Calculated properties

## ordered Sc$_2$Te$_{2.25}$Se$_{0.75}$ (Pm, no. 6)
r2SCAN results
hole mass (harmonic mean over directions): 0.450 m_e

## double perovskite Ca2MnWO6, substitutional molybdenum impurity at the tungsten site (Mo_W), 1 out of 4
r2SCAN results
remark: not the ground state
net spin moment of the cell: 20 μB
largest spin moment on one atom: 4.255 μB

## ilmenite-type MgGeO$_3$, Ni on the Mg site (Ni$_{Mg}$), substitution level 1/8
WC results
remark: doubtful: it includes the strain energy of another functional's geometry
substitution energy: 4.60 eV

## MgZn5S2Se4 (Cm), neutral Zn vacancy (site 1 of 5), 24-atom cell
PBEsol results
remark: doubtful
net spin moment of the cell: 0.267 μB
largest spin moment on one atom: 0.076 μB

## Ta4WMo (P4/mmm), (110) surface, 9.1 Å film
LDA results
work function: 4.90 eV

## Ba2Ca4AlPb (P-1)
PET-OMat-S (machine-learned potential) results
volume: 40.3 Å³/atom

## KPF$_6$ (R$\bar{3}$, no. 148), O on the F site (O$_{F}$), 16.7% O substitution
CAM-B3LYP results
remark: doubtful
calculated widest gap near the Fermi level: 7.169 eV

## TaNbCo (Fmmm, no. 69), (110) facet, 8.5 Å thick film
HSE12 results
remark: doubtful: it includes the strain energy of another functional's geometry
surface energy: 3.00 J/m2

## Sr2Ag2In (C2/c)
HSE06 results
remark: doubtful: it includes the strain energy of another functional's geometry
energy of formation: -0.35 eV/atom

## CoTeMoO6, neutral Co vacancy in a sheet, 36-atom cell
HSE06 results
remark: not the ground state; doubtful
electron affinity: 6.90 eV

## Si$_4$CGe$_3$ (I$\bar{4}$2m, no. 121), (100) facet, 13.1 Å thick film
SG4 results
ionization energy: 4.70 eV

## Zn$_4$NiP$_7$ (P1, no. 1), dopants far apart
LDA results
remark: doubtful: it includes the strain energy of another functional's geometry
interaction energy of the pair (negative for attraction): -1.328 eV

## ordered Ag$_3$Ta$_{0.5}$Nb$_{0.5}$S$_4$ (P$\bar{4}$m2, no. 115), neutral Ag vacancy (V$_{Ag}$) (site 3 of 3), pure-element reservoirs, 32-atom supercell
r2SCAN results
defect formation energy: 1.11 eV

## Zr2Nb (P4/nmm)
WC results
density of states within about 0.2 eV of the Fermi level: 1.474 states/eV per atom

## BaPo (Fm-3m), (110) surface, 5.0 Å film
SCAN+rVV10 results
remark: doubtful: it includes the strain energy of another functional's geometry
surface energy: 0.52 J/m2

## SrLa$_3$Au$_4$ (P4/mmm, no. 123), neutral antisite Sr on the La sublattice (Sr$_{La}$) (site 2 of 3), pure-element reservoirs, 32-atom supercell
HSE06 results
remark: doubtful: it includes the strain energy of another functional's geometry
defect formation energy: 0.17 eV

## Cs$_2$LiCrBr$_6$ (P$\bar{3}$m1, no. 164)
mBEEF results
largest spin moment on one atom: 3.090 μB

## Ta4Co3 (P6/mmm)
HISS results
density of states within about 0.4 eV of the Fermi level: 0.574 states/eV per atom

## Hf$_2$ZrPt$_3$Al$_3$ (Amm2, no. 38)
PET-MAD-S 1.6 (machine-learned potential) results
remark: doubtful: it relaxed to a cell whose proportions differ from the given one's by over 8%
shear modulus (Hill average): 56.64 GPa
Young's modulus (Hill average): 151.9 GPa
highest zone-centre vibration of the computed cell: 322.0 cm⁻¹
energy of mixing from HfPtAl and ZrPtAl in the P-62m structure: -1.059 meV/atom
Poisson's ratio (Hill average): 0.341
longitudinal speed of sound in a polycrystal: 4.476 km/s

## BaSrLaFeO$_6$ (F$\bar{4}$3m, no. 216)
PBEsol results
remark: not the ground state; doubtful: two programs disagree under PBEsol
calculated band gap: 0.39 eV

## Ru$_3$CuAl$_4$ (Pmmm, no. 47), Zn on the Al site (Zn$_{Al}$) (next to 6 Al and 8 Ru), substitution level 1/16
HSE06 results
density of states within about 0.4 eV of the Fermi level: 0.200 states/eV per atom

## Nb$_2$W$_5$ (R$\bar{3}$m, no. 166), (0001) facet, 19.3 Å thick film
HSE06 results
work function: 4.27 eV

## Mn$_3$Sb$_2$ (R$\bar{3}$m, no. 166), (10$\bar{1}$1) facet, 13.4 Å thick film
r2SCAN results
calculated band gap: 0.00 eV

## MnFe$_2$Ni$_3$ (P4/nmm, no. 129)
HSE06 results
net moment: 1.91 μB/atom

## CsMoTeO$_6$ (P312, no. 149)
HSE06 results
density of states within about 0.2 eV of the Fermi level: 0.158 states/eV per atom

## Cu2P (Fm-3m), (111) surface, 15.6 Å film
TM results
density of states within about 0.2 eV of the Fermi level: 0.445 states/eV per atom

## Ca$_2$Ni (Pnma, no. 62), (010) facet, 5.9 Å thick film
HSE12s results
remark: doubtful: it includes the strain energy of another functional's geometry
surface energy: 0.63 J/m2

## La$_2$Os$_4$Ga$_3$CuC$_2$ (I4mm, no. 107)
r2SCAN results
volume: 15.9 Å³/atom

## Co$_3$RhNi$_4$Cu$_6$ (Pm, no. 6)
PBEsol results
calculated band gap: 0.00 eV

## spinel Mg$_2$GeO$_4$, Cu on the Ge site (Cu$_{Ge}$), substitution level 1/8
HSE06 results
calculated widest gap near the Fermi level: 3.213 eV
calculated gap between filled and empty levels: 1.883 eV
net spin moment of the cell: 3 μB
largest spin moment on one atom: 1.146 μB
lab value: Mg2GeO4 (spinel, Fd-3m): optical gap = 5.1 eV (film, spectroscopic ellipsometry)

## BaMg$_2$AuZn (I4mm, no. 107)
HISS results
density of states within about 0.4 eV of the Fermi level: 0.552 states/eV per atom

## PrMnSi (P4/nmm, no. 129)
PBEsol results
net moment: 1.29 μB/atom